optB88-vdW//rev-vdW-DF2 run on H₂(ad) → 2 H(ad) on the MeCp-precovered Ru(0001) surface, 2.5 MeCp per nm², 1.59 nm² cell (remark: the same calculation in rev-vdW-DF2 missed its lab check on clean surfaces' barriers; the clean surface's cell may differ in width) finished: ΔETS relative to the clean surface (gas-phase reference for both) = 0.13 eV
optB88-vdW//rev-vdW-DF2 run on the reaction Ir(acac)3* → Ir(acac)2* + acac* on Ir(111) precovered with 3.1 C2H5 per nm², 1.61 nm² cell, acac: acetylacetonate (remark: the same calculation in rev-vdW-DF2 missed its lab check on clean surfaces' barriers; the clean surface was searched harder than the layer; DFT didn't follow the whole path; the clean surface's value is doubtful) finished: ΔETS relative to the clean surface (gas-phase reference for both) = 0.98 eV